Task: estimate the HSE06 ΔSCF on r2SCAN+rVV10 geometries result for a surface O atom (bonded to 2 Ti, and to C of the adsorbate; 0.2 Å above the adsorbate-free surface's top heavy atom) beside intact adsorbed hexafluoroacetylacetone (enol) on bare anatase TiO2(101) (coverage 0.86 per nm²) (remark: its lab check passed, but had no case like this; at best metastable, as a reacted form is lower).
Answer: EB(O 1s) (adsorbate-free surface E_vac = 0, calibrated to one experimental line) 537.04 eV and O 1s binding energy shift relative to the substrate peak 1.40 eV